DFT results

1. Ca2SnTe3 (No. 164), (11-20) slab, 8.9 Å thin film: HISS theoretical band gap 2.0 eV
2. YScIn4N6 (No. 12): PET-MAD-S 1.6 (machine-learned potential) heat of formation -0.6 eV per atom
3. nickel monoboride (No. 63), fluorine on the boron site, substitution level 1/12: PET-MAD-S 1.6 (machine-learned potential) substitution energy -0.2 eV
4. Mg6Ga2N (No. 225), (1 1 1) slab, 9.9 Å thin film: rev-vdW-DF2 (remark: doubtful: it includes the strain energy of another functional's geometry) surface formation energy 0.7 J/m^2
5. MgAgCu2 (No. 119), neutral copper on the silver site, 32-site supercell: HSE06 hybrid DFT electronic DOS in a window of about ±0.4 eV centered on the Fermi energy 0.232 states/eV per atom
6. ScAgCr2O8 (No. 119), neutral missing chromium atom (site 1 of 2), 36-site supercell: DFT-LDA (remark: doubtful: the run may have ended in a false, metastable or unconverged electronic or spin state) theoretical largest Eg near the Fermi energy 0.961 eV, theoretical electronic gap between occupied and empty levels 0.000 eV
7. SnGe7Se3Te5 (No. 6), sulfur on the tellurium site (site 2 of 5), substitution level 1/10: r2SCAN meta-GGA unit-cell parameter a 8.844 Å, unit-cell parameter b 4.101 Å, c lattice constant 12.38 Å, mean dopant–neighbour distance over the 6 closest atoms 2.987 Å, change in average atomic volume -1.484 %
8. SrY4In5 (P4/mmm), (110) surface, 10.6 Å film: rev-vdW-DF2 (remark: doubtful: it includes the strain energy of another functional's geometry) surface formation energy 0.9 J/m^2
9. MgInAl (No. 107): r2SCAN+D3(BJ) electronic DOS in a window of about ±0.4 eV centered on the Fermi energy 0.423 states/eV per atom
10. Be2HgZnTe4 (No. 156): HSE06 hybrid DFT theoretical band gap 1.5 eV
11. CaV3O8 (C2/m), (110) surface, 14.0 Å film: DFT (PBEsol) vacuum work function 4.7 eV
12. W5Mo3 (No. 155): vdW-DF2 (remark: doubtful) electronic DOS in a window of about ±0.2 eV centered on the Fermi energy 0.422 states/eV per atom
13. CsRb3Pd2H8 (No. 81): WC (remark: doubtful: it includes the strain energy of another functional's geometry) energy of mixing ΔE_mix (reference states: Cs2PdH4 and Rb2PdH4, both in space group P42/mnm) 2.071 meV/atom
14. Y5NiAu4 (No. 123): HISS theoretical band gap 0.0 eV
15. Mn5Al8 (No. 160), arsenic on the aluminum site (next to 9 Al and 3 Mn), substitution level 1/16: DFT (PBEsol) unit-cell parameter a 12.56 Å, c lattice constant 7.532 Å, mean dopant–neighbour distance over the 12 closest atoms 2.585 Å, change in average atomic volume 0.510 %
16. aluminum diboride, (11-20)-oriented film, roughly 8 Å in thickness, outermost Al sites occupied by Zr: HSE06 hybrid DFT vacuum work function 3.8 eV
17. orthorhombic PZO, gallium on the lead site (8-fold site), substitution level 1/8: r2SCAN+rVV10 total magnetic moment per cell 1 μB, maximum site-projected spin moment 0.182 μB
18. Pd2AuCu3 (P4/mmm), Zn substituting for Pd, 1 in 8: r2SCAN meta-GGA substitution energy -0.1 eV
19. Ti2SnN (No. 194), neutral missing nitrogen atom, 32-site supercell: AM05 electronic DOS in a window of about ±0.4 eV centered on the Fermi energy 0.698 states/eV per atom
20. CrCo4Ga3 (No. 123): DFT (PBEsol) unit-cell parameter a 2.840 Å, c lattice constant 11.29 Å
21. Ti5Se4 (I4/m), Pb substituting for Ti (7-fold site), 1 in 15: MS1 (remark: doubtful: it includes the strain energy of another functional's geometry) substitution energy 3.4 eV
22. Mn2FeGa (No. 225): DFT (PBEsol) bulk elastic modulus 180 GPa
23. La2Pd2Sn (No. 127), (1 0 1) slab, 12.2 Å thin film: r2SCAN+SOC theoretical band gap 0.0 eV
24. Rb2TeSe2 (No. 36): DFT (PBEsol) heat of formation -0.8 eV per atom